Computed values

According to r2SCAN+rVV10, C₁₇H₁₃N₃O (space group P1̄) has a ΔE_hull of 252 meV per atom, an E_coh of 5.25 eV atom⁻¹ and a crystal density of 1.40 g/cc.

According to DFT-r2SCAN, Ca₂Ni₄PdAs₃ (space group P4̄m2) has a formation enthalpy of -0.64 eV atom⁻¹.

At the r2SCAN + SOC level, Rb2Re3S6 (space group C2/c) shows an energy separation of the spin-split valence bands of 0.00 meV, a k-linear spin-splitting coefficient of the valence band of 0.00 eV Å, a SOC-induced conduction-band spin splitting of 0.00 meV and a conduction band spin splitting parameter α_c of 0.00 eV Å.

According to DFT-r2SCAN, Ba8RhPdAu2 (space group P2/m) has a ⟨V_Bader⟩(Ba) of 43.3 Å³, a ⟨V_Bader⟩(Rh) of 47.5 Å³, a ⟨V_Bader⟩(Pd) of 48.9 Å³ and a ⟨V_Bader⟩(Au) of 53.9 Å³.